MnFe7N2 in I4/mmm by MS-B86bl → formation energy from the elements 0.02 eV atom⁻¹
Rb6Au4BrCl in I4/mmm by DFT-HSE06 → electron effective mass 0.38 m₀
Ir5In in P-62m by optB86b-vdW → frequency of the lowest Γ-point optical mode (negative values denote imaginary frequencies) 98.09 cm⁻¹
MgO in Fm-3m, +2.25% uniaxial strain along [111] by PBEsol on HSE06 bands with spin–orbit coupling → electron mobility averaged over all directions at 300 K 291.3 cm2/V·s, electron mobility μ_e in the loading direction at T = 300 K 297.1 cm2/V·s, average electron mobility perpendicular to the stress at 300 K 288.4 cm2/V·s [observed: unstrained MgO (rocksalt, Fm-3m): electron mobility 10 cm²/(V s) (300 K, Hall mobility)]
TiIrAl5 in P4/mmm by PET-OMat-S (machine-learned potential) → elastic tensor component C44 67.34 GPa, ν_VRH 0.274, v_L (polycrystal) 6.174 km s⁻¹, transverse sound velocity v_t of the polycrystalline aggregate 3.445 km s⁻¹, Debye temperature from elastic constants 449.1 K
ZnAlPSe in R3m, (0001) biaxial strain, ε_∥ = +2.4%, ε_⊥ = 0 by r²SCAN0 → calculated band-gap energy 3.79 eV
ordered Y2Se0.5S2.5 in P-1 by DFT-r2SCAN (remark: doubtful) → reciprocal of the direction-averaged inverse hole effective mass 0.883 m₀
CdHg3Se2STe in Cm by DFT-HSE06 → formation energy from the elements -0.36 eV atom⁻¹
W3Mn in Cmmm by PET-OMat-S (machine-learned potential) (remark: without LO-TO splitting) → ω_max(Γ) 271 cm⁻¹
ordered ZrS0.25Te1.75 in P3m1 by HISS+SOC (remark: doubtful: the gap is so narrow that the bands may be crossed or inverted) → calculated band-gap energy 0.13 eV
LaCu2BiO2Se2 in P4mm, (100) biaxial strain, ε_∥ = +1.5%, ε_⊥ = 0 by rMS-RPBEl (remark: doubtful: the gap is so narrow that the bands may be crossed or inverted) → calculated band-gap energy 0.05 eV
TaVGa in Imma by DFT (LDA) → N(E) within ~0.2 eV of E_F 0.749 states/eV per atom